Computed values

Compound & Space group & Case & Functional & Remark & Result \\
\hline
amorphous SiO2 with 4.1 F per nm² & - & surface Si atom (bonded to 3 O, and to O of the adsorbate; 3.3 Å below the adsorbate-free surface's top heavy atom) beside reacted acetone (inserted into a surface Si-O bond), coverage 0.69 per nm² & HSE06 ΔSCF on r2SCAN+rVV10 geometries & its lab check passed, but had no case like this; one small patch, and a learned potential made the glass; the surface is metastable, as it has a lower form; other products may be lower & Si 2p3/2 XPS binding energy referred to the vacuum level of the surface before adsorption and calibrated to a single measured peak 109.19 eV; E_B(Si 2p3/2) − E_B(substrate Si 2p3/2) -0.38 eV \\
F_Mo defect 2.4 Å beneath the Si-terminated hexagonal MoSi2(10-11) surface & - & optimized geometry has F off its nominal site & RPBE on rescaled rev-vdW-DF2 geometries & the same calculation in rev-vdW-DF2 missed its lab check on pure metals; metastable, as the impurity lies over 1 eV lower away from the site & substitution energy ΔE_sub (F source: HF gas minus 0.5 H2, Mo sink: solid Mo) 3.35 eV; energy of segregation from the corresponding site 4.6 Å deep to this site (negative if favorable) -0.67 eV \\
bare W(110) & - & C atom (in C5MoO5; bonded to O and Mo, and to 3 W of the surface; C-O 1.31 Å, C-Mo 2.17 Å, C-surface W 2.20 to 2.32 Å) of the adsorbed product of the step Mo(CO)6 → Mo(CO)5* + CO*, coverage 0.88 per nm² & r2SCAN on r2SCAN+rVV10 geometries & the product may have lower forms & net Bader charge of the carbon atom in the ground state -0.13 e; final-state Bader charge of C, including the core-hole charge -0.70 e; adsorbate Bader electron gain in the core-hole state (overstates charge transfer) 1.09 \\
B(OH)F-OSi(OH)3 + H3PO4 reaction in water (B–O cleavage, borosilicate glass cluster model) & - & extra explicit waters: 3, etchant: 1 M, mechanism: associative & ωB97M-V/SMD//B3LYP-D4 & this method missed its lab check & electronic energy ΔE of the product complex referenced to the free reactants -56.0 kJ mol⁻¹ \\
isolated system of one neutral fluorine atom and one neutral antimony atom & - & ΔE = E_pair − ΣE_atom, lowest electronic state identified & scalar-relativistic PBE0 & not checked against measurements & potential energy of interaction with the atoms 1.1 Å apart 43.22 eV; potential energy of interaction with the atoms 1.2 Å apart 23.76 eV; potential energy of interaction with the atoms 1.3 Å apart 11.84 eV; potential energy of interaction with the atoms 1.4 Å apart 4.659 eV; potential energy of interaction with the atoms 1.5 Å apart 0.419 eV; potential energy of interaction with the atoms 1.6 Å apart -2.005 eV \\
Σ11 (7 7 10)/(1 1 14)[1-10] asymmetric tilt grain boundary in bcc Ta & - & - & LAK + Landauer transport & the same calculation in r2SCAN missed its lab check; a lower structure may exist; may depend on the cell's size & resistance-area product 0.887 fΩ m²; average probability that an electron coming from the (7 7 10) grain is reflected 58.9 %; average probability that an electron coming from the (1 1 14) grain is reflected 60.2 %; ballistic Landauer conductance per unit area 0.6715 ×10¹⁵ S/m² \\
a Ga dangling bond (backed by three N) near the interface of Al2O3 on Al0.25Ga0.75N(0001) & - & 0.9 Å into the Al0.25Ga0.75N from interface 1, the Ga face, (0001), of Al0.25Ga0.75N against Al2O3, total charge 0, reaction: Ga• + H2 → Ga-H + H & hybrid DFT (HSE06) & one path at one site in one model; the end was held apart, and is no minimum; not checked against measurements & final-state energy relative to the isolated neutral dangling bond and gas-phase H2 1.50 eV \\
the gas-phase reaction WF5(hmds) → WF5 + hmds & - & hmds: bis(trimethylsilyl)amido & ωB97M(2)//PBE0-D3(BJ) & not checked against measurements & bond-breaking enthalpy at 298 K 367.9 kJ mol⁻¹ \\
H adatom on Al(111) & - & 2.0 H/nm², most stable site & RPBE on rescaled rev-vdW-DF2 geometries & the same calculation in rev-vdW-DF2 missed its lab check on pure metals & ΔE_H = E(H*) − E(*) − ½ E(H2, gas) 0.35 eV \\
tetragonal copper dialuminide & No. 140 & point defect Br_i, lowest-energy site, Br coordinated by 4 Al and 4 Cu, host Al pushed off lattice sites & DFT (r2SCAN) & rough, from a coarse k-mesh & defect relaxation volume 35.2 Å3 \\
low-k organosilicate glass (SiCOH) with a 1:1 CH3:Si ratio (Si22C22O33H66 supercell) & - & reaction Si-O + HF → Si-F + H-O of one molecule with one Si-O bond, for one 1.63 Å Si–O bond selected for low transition-state energy, attacked Si coordinated by 3 O and 1 C, leaving O by 2 Si, Si–O–Si angle 132° & r2SCAN+rVV10 & this method missed its lab check on reaction energies; the glass is a bond-switching model & ΔG_r (T = 25 °C, p_i = 1 bar for every gas) 0.19 eV; ΔG_r (T = 400 °C, p_i = 1 bar for every gas) 0.74 eV; ΔG_r (T = 900 °C, p_i = 1 bar for every gas) 1.43 eV \\
Ge(111) with every top Ge atom bearing a single Cl & - & etch step (*Ge)3GeCl + Cl(g) → (*Ge)2GeCl2 + *Ge• (Cl• breaking the Ge-Ge back bond), A = 1.25 nm² per surface cell & r2SCAN+rVV10 & not checked against measurements; without the halogen atom's spin-orbit coupling & E_ads before reaction (negative = bound) -0.27 eV \\
free-standing (011) slab of polar orthorhombic (Pca21) ZrO2 with 8 cation layers & - & polar axis c, positive face has 1 O swapped out for N and negative face gains an equal number of H⁺ per 38 Å² cell & HSE06 on r2SCAN+rVV10 geometries & not checked against measurements; sensitive to the arrangement of H; the k-mesh can miss a band edge & electron affinity E_vac − E_C (bulk E_C, surface with positive bound polarization charge) 1.50 eV; electron affinity χ of the negatively poled surface, referenced to the bulk conduction band minimum 1.23 eV \\
stack of α-In2Se3-type Ga2Se3 (fourfold side down), α-In2Se3-type Ga2Se3 (fourfold side down) and α-In2Se3-type Ga2Se3 (fourfold side up) (bottom to top) in AbBcA BaAcB AcBbA stacking & - & atomic planes listed from the bottom, A/B/C for anions and a/b/c for cations & DFT (LDA) & not checked against measurements; rough, as the gap is nearly or fully closed & potential step ΔV (upper minus lower vacuum) -886.8 mV; 2D polarization P_z (+z upward, normal to the layers) -7.852 pC/m \\
cubic YAl2 & No. 227 & point defect Cl_i & r2SCAN + defect scattering theory & not checked against measurements & dilute-limit defect resistivity per at.% 41.3 μΩ cm per at.% \\
gaseous C6F12O & - & name: perfluoro(2-methyl-3-pentanone) & ωB97X-D3(BJ) & - & Hirshfeld net atomic charge on each fluorine -0.07 e; lowest Hirshfeld partial charge on any C atom 0.04 e; maximum Hirshfeld partial charge among the C atoms 0.23 e; stockholder (Hirshfeld) charge on O -0.17 e \\
gas-phase Si2H6 activation by Pt(CH3)2 through oxidative addition to yield Pt(SiH3)2(CH3)2 & - & - & ωB97X-D3(BJ) & a species has a lower, rearranged form & reaction entropy ΔS_r (298 K, 1 bar) -171.1 J/(mol K); reaction zero-point energy change ΔE_ZPE 10.5 kJ mol⁻¹ \\
SiH2F/NiSi(111) with mixed Ni/Si termination & - & - & rev-vdW-DF2 & this method missed its lab check & formation energy w.r.t. HF(g) + SiH4(g) + H2(g) -1.96 eV \\
reaction of Si(CH3)3(NHSiH3) with HF in water to give SiF(CH3)3 and SiH3(NH2) & - & undissociated species, c = 1 mol/L, pure H2O as implicit solvent only & DLPNO-CCSD(T)/CBS//B3LYP-D4 plus ωB97M-V/SMD solvation & checked against only a few measurements; the continuum hydrates HF too weakly & reaction Gibbs energy Δ_rG at 25 °C -80.8 kJ mol⁻¹ \\
hexagonal AlPdY & No. 189 & r2SCAN-optimized geometry & PBEsol + Boltzmann transport with a constant relaxation time & the same calculation in r2SCAN missed its lab check on Hall coefficients for a constant mean free path; may not be converged; so anisotropic that a polycrystal's value can lie far from the mean & weak-field ordinary Hall coefficient at 295 K with the magnetic field along the a axis 2.30 ×10⁻¹⁰ m³/C; low-field ordinary Hall coefficient R_H at 295 K for B ∥ c 1.40 ×10⁻¹⁰ m³/C; ordinary Hall coefficient R_0 in the weak-field limit at 295 K, averaged over directions (negative for electron-like carriers) 2.00 ×10⁻¹⁰ m³/C \\
gaseous SnF2(OH)2 & - & name: difluorodihydroxotin & ωB97M-V without VV10//ωB97X-D3(BJ) & not checked against measurements & electronic contribution to the mean static polarizability 6.37 Å3 \\
amorphous ternary oxide containing indium and gallium in a mole ratio of 2 to 1 & - & Ga atom (bonded to 5 O; to 6 O without the defect; 2.09 Å from the defect) at an O vacancy (charge +2; the missing O was bonded to 3 In and 1 Ga; nearest metals Ga at 2.1 Å, In at 2.2 Å, In at 2.6 Å, In at 2.6 Å and Ga at 3.3 Å) & LAK on r2SCAN geometries & such values missed their lab check; a learned potential made the glass & ⁷¹Ga quadrupole coupling constant (C_Q) -16.4 MHz \\
amorphous Si3N4, surface groups: 4.3 NH2/nm² + 4.3 NH/nm² & - & reaction AlH3(NMe3) → AlH3* + NMe3 (AlH3(NMe3) = trihydrido(trimethylamine)aluminium), slab cell with a surface area of 1.16 nm² & ωB97M-V//r2SCAN+rVV10 & r2SCAN+rVV10 missed its lab check on barriers; its edge-sharing tetrahedra may be unusually reactive; one patch of a glass that a learned potential made; the saddle may be that of another motion; the slab has a lower form & reaction barrier from the adsorbed state 0.44 eV; ΔE‡ relative to the separated reactants -0.71 eV \\
reaction H2* + Cl* → HCl* + H* on Si-terminated C54-TiSi2(111) & - & - & rev-vdW-DF2 & not checked against measurements & energy of reaction with all species adsorbed separately 0.58 eV \\
W in place of one Pt atom 4.6 Å below the Pt(111) surface & - & - & RPBE on rescaled rev-vdW-DF2 geometries & the same calculation in rev-vdW-DF2 missed its lab check on pure metals; run without spin, though it may be magnetic & substitution energy E_sub (W on the Pt site, elemental solid reference states) -1.86 eV \\
CHC(ads) → C2(ads) + H(ads) on Si-terminated NiSi2(111) & - & - & harmonic transition-state theory on RPBE//rev-vdW-DF2 & - & log10 of the forward rate constant in s⁻¹ at 200 °C -0.1; log10 of the forward rate constant in s⁻¹ at 300 °C 2.2; log10 of the forward rate constant in s⁻¹ at 400 °C 3.9; log10 k_b (s⁻¹ per site, unit coverages) at 300 °C 6.1 \\
zinc oxide & - & point defect O_i, charge +1, C1 symmetry, local vibrational mode: the only one, mainly a stretch of O-O & RPBE at r2SCAN's lattice & its lab check passed, but had no case like this & vibrational frequency in the harmonic approximation 907 1/cm \\
amorphous HfO2 surface at a coverage of 6.7 OH per nm² & - & N atom (bonded to 2 C and Hf, and to Hf of the surface) of intact adsorbed Hf(NMe2)4, areal coverage of 0.84 per square nanometer & PBEsol ΔSCF on r2SCAN+rVV10 geometries & its lab check passed, but had no case like this; one small patch, and a learned potential made the glass; at best metastable, as a reacted form is lower; a bond of the surface opens & N 1s XPS binding energy referred to the vacuum level of the surface before adsorption and calibrated to a single measured peak 402.98 eV \\
polar orthorhombic Hf0.5Zr0.5O2 containing Ge on 3.12% of cation sites and uncompensated V_O on 1.56% of O sites & - & zero pressure, one Zr16Hf15GeO63 SQS & r2SCAN+rVV10 & not checked against measurements & a 5.259 Å; b lattice parameter 5.032 Å; c-axis lattice constant 5.076 Å \\
polar Pca2_1 Hf0.5Zr0.5O2(111) slab between the (0001) faces of two ruthenium electrodes shorted together & - & 6 cation planes thick, ordered alloy, hcp Ru strained to fit the film, abrupt single-domain model, polarization counted from cubic fluorite, with 1/2 O removed and 1/2 F added for each outermost cation at its top interface, polarized away from the top interface & r2SCAN+rVV10 & not checked against measurements; includes any change in the interface's reconstruction & energy change from the stoichiometric interface (relative to O2 and F2 at 0 K, uncorrected) -0.12 eV per O replaced \\
aqueous etch step in which water, assisted by HF, cleaves the Si-Si bond of the Si cluster model Si(SiH3)(OH)2-SiH3 & - & 3 additional explicit water molecules, 1 M etchant, associative pathway, not the lowest path found & DLPNO-CCSD(T)/CBS//B3LYP-D4 plus ωB97M-V/SMD solvation & this method missed its lab check & activation free energy at 25 °C (largest rise from the reactants or any earlier minimum) 111.5 kJ mol⁻¹ \\
an isolated pair of neutral Ni and Rb atoms & - & lowest electronic state found, relative to the separate atoms & scalar-relativistic MP2 & not checked against measurements; far from CCSD(T), as second order isn't enough & potential energy of interaction with the atoms 1.4 Å apart 13.12 eV; potential energy of interaction with the atoms 1.5 Å apart 6.935 eV; potential energy of interaction with the atoms 1.6 Å apart 3.493 eV \\